Within AM05, LuIn3GaN5 (R3m) is found to have a CBM effective mass of 0.07 mₑ.
Within r2SCAN, MgZn5S4Te2 (P3m1) is found to have a CBM effective mass of 0.18 mₑ.
Ra2MgF6 (I4/mmm) was studied in OFR2, where its CBM effective mass equals 0.41 mₑ.
ZrPt3S3Se5 (Pm) was studied in HSE06+D3(BJ), where its CBM effective mass equals 0.40 mₑ.
Within HISS, BeAg2GeSe4 (I-42m) is found to have a CBM effective mass of 0.17 mₑ.
GaPSe4 (P-42c) was studied in HLE17, where its CBM effective mass equals 1.22 mₑ.
Within PBEsol, NaLiZrF6 (P312) (remark: doubtful) is found to have a CBM effective mass of 5.74 mₑ.
Ca2AgInTe4 (I-42m) was studied in HSE06, where its CBM effective mass equals 0.21 mₑ.
Within SCAN, TiSiO4 (F-43m) is found to have a CBM effective mass of 3.70 mₑ.
BaMgPt2O6 (Amm2) was studied in PBEsol, where its CBM effective mass equals 1.23 mₑ.
ordered ZnPbSe0.5S1.5 (Pm) was studied in r2SCAN, where its CBM effective mass equals 0.47 mₑ.
Within LDA, K2NaNbSe4 (I-42m) is found to have a CBM effective mass of 0.73 mₑ.
ordered Mg0.25Cd0.5Zn0.25Se (R3m) was studied in PBEsol, where its CBM effective mass equals 0.09 mₑ.
Within MN15-L, ZrIrP (F-43m) is found to have a CBM effective mass of 0.45 mₑ.
In2Te5 (C2/m) was studied in MS0, where its CBM effective mass equals 0.30 mₑ.
Ra3Sr3S5O (Cm) was studied in LDA (remark: doubtful), where its CBM effective mass equals 0.45 mₑ.
YAlCO (R-3m) was studied in PBEsol, where its CBM effective mass equals 0.37 mₑ.
SrMgSe2 (R-3m) was studied in PBEsol, where its CBM effective mass equals 0.40 mₑ.
Rb2LiAlF6 (P-3m1) was studied in MGGAC, where its CBM effective mass equals 0.56 mₑ.
Within r2SCAN+D3(BJ), K2Sn2Se5S (P1) is found to have a CBM effective mass of 0.51 mₑ.
Within WC, Sr2HgO2Br2 (C2/m) is found to have a CBM effective mass of 0.43 mₑ.
AgGaSnO4 (I-4) was studied in r2SCAN+D3(BJ), where its CBM effective mass equals 0.31 mₑ.
Within LDA, TiPtO4 (I41md) is found to have a CBM effective mass of 0.93 mₑ.
Within SOGGA, SrMg2AsP (P3m1) (1/1 SL) is found to have a CBM effective mass of 0.36 mₑ.
Within OFR2, ordered Zn0.5Cd0.5Cl2 (P2221) is found to have a CBM effective mass of 0.49 mₑ.
Within r2SCAN+D3(BJ)-ATM, Ca2In4SO7 (R3m) is found to have a CBM effective mass of 0.29 mₑ.
Within r2SCAN, NaAsTi2O6 (C2/m) is found to have a CBM effective mass of 1.45 mₑ.
Within r2SCAN, Na3PS3 (R3m) (remark: doubtful) is found to have a CBM effective mass of 0.79 mₑ.
Within r2SCAN, AgAlTe2 (P-4m2) is found to have a CBM effective mass of 0.14 mₑ.
FrScS2 (P63/mmc) was studied in r2SCAN, where its CBM effective mass equals 0.55 mₑ.
La2Ti2GeO9 (C2/m) was studied in HISS (remark: doubtful), where its CBM effective mass equals 2.04 mₑ.
Within r2SCAN+rVV10, Ca2MnI6 (P-31m) (remark: doubtful) is found to have a CBM effective mass of 1.64 mₑ.